Computed values

YPd4Zn8 (C2/m), neutral antisite yttrium on the palladium sublattice, 26-atom supercell | DFT-r2SCAN | density of states within about 0.4 eV of the Fermi level 0.408 states/eV per atom
MgHfPd2 (P63/mmc), gold at the palladium position, substitution level 1/16 | DFT-HSE06 | substitution energy 0.47 eV
BiNbO4 (I41/a), (001) surface, 8.4 Å film | HSE12 | ionization energy 8.17 eV
In2Se (C2/m), (110) face, 7.8-Å-thick slab | SOGGA (remark: doubtful: it includes the strain energy of another functional's geometry) | surface energy 0.35 J/m²
ZrTaCo4 (F-43m), yttrium at the zirconium position, substitution level 1/4 | r²SCAN+rVV10 | density of states within about 0.4 eV of the Fermi level 1.002 states/eV per atom | spin polarisation near the Fermi level -0.67 % | net spin moment of the cell 19.13 μB | largest spin moment on one atom 1.443 μB
ScIn2AlN4 (Amm2), hafnium at the scandium position, substitution level 1/4 | DFT-r2SCAN | lattice constant a 3.407 Å | lattice constant b 6.863 Å | lattice constant c 9.588 Å | mean distance from the doped site to its 4 nearest neighbours 2.050 Å | change in volume per atom 0.936 %
In2SiO5 (P-1), gallium at the indium position (site 4 of 4), substitution level 1/8 | SevenNet-0 (machine-learned potential) | substitution energy -0.44 eV
TaMoO4 (Cmmm), (100) face, 3.5-Å-thick slab | DFT-HSE06 (remark: doubtful: it includes the strain energy of another functional's geometry) | surface energy 0.91 J/m²
Au6Ag5Ge (Immm), (001) surface, 6.1 Å film | DFT-PBEsol | density of states within about 0.2 eV of the Fermi level 0.349 states/eV per atom
GaAl2As2Sb (Imm2), indium at the gallium position, substitution level 1/9 | M11 | calculated widest gap near the Fermi level 5.966 eV | calculated gap between filled and empty levels 5.966 eV
RuRhPt2Co2Al6 (I4mm) | DFT-PBEsol | density of states within about 0.4 eV of the Fermi level 0.362 states/eV per atom | spin polarisation near the Fermi level 4.76 % | largest spin moment on one atom 0.423 μB | energy of mixing from RuPtCoAl3 and RhPtCoAl3 in the P4mm structure -11.12 meV/atom
Pd2Au5Ag2, (001) surface slab, ~8 Å thick, indexed on the ordered crystal's axes, outermost Au replaced by Zn | rev-vdW-DF2 | density of states within about 0.2 eV of the Fermi level 0.351 states/eV per atom
Nb4CrN5 (I4/m), (100) face, 3.4-Å-thick slab | DFT-r2SCAN (remark: doubtful) | magnetic moment 0.29 μB per atom
Ag2MnGeTe4 (I-42m), neutral manganese self-interstitial, 32-atom supercell | DFT-PBEsol | largest shift of a host atom 2.224 Å
SrRh2Zn, (11-20) film, about 11 Å thick (on the ordered crystal's own axes), with Ir for the outermost Rh | DFT-HSE06 | work function 3.77 eV
BaCaGe (Pnma), magnesium at the calcium position, substitution level 1/8 | DFT-PBEsol | substitution energy 0.34 eV
Rb2LaBiSe4 (P2/m), neutral antisite rubidium on the lanthanum sublattice, 32-atom supercell | DD-r²SCANH (remark: doubtful) | net spin moment of the cell 2 μB
Hf3S2Se2Te2 (C2) | mBEEF (remark: doubtful: it includes the strain energy of another functional's geometry) | formation energy -1.32 eV per atom
Cs2MoBr6 (Fm-3m), neutral He interstitial, 36-atom cell | r²SCAN+D3(BJ)-ATM | density of states within about 0.4 eV of the Fermi level 0.417 states/eV per atom | spin polarisation near the Fermi level 99.88 % | net spin moment of the cell 8 μB | largest spin moment on one atom 1.708 μB
Mg2GaAl2 (P2/m), (001) face, 13.8-Å-thick slab | DFT (LDA) | density of states within about 0.2 eV of the Fermi level 0.542 states/eV per atom
Ta5Mo (Cmmm), (010) face, 6.9-Å-thick slab | SevenNet-0 (machine-learned potential) | surface energy 2.76 J/m²
Mg3Ga, (111) surface slab, ~12 Å thick, outermost Ga replaced by Al | MVS (remark: doubtful) | density of states within about 0.2 eV of the Fermi level 0.314 states/eV per atom
WMoSiGe3 (Cm), (010) face, 6.5-Å-thick slab | DFT-HSE06 | calculated band gap 0.00 eV
Ba3Sn8Bi (P3m1), lead at the tin position (next to 6 Sn), doped with 4.17% lead | DFT-r2SCAN | lattice constant a 6.484 Å | lattice constant c 10.97 Å | mean distance from the doped site to its 6 nearest neighbours 3.332 Å | change in volume per atom 1.153 %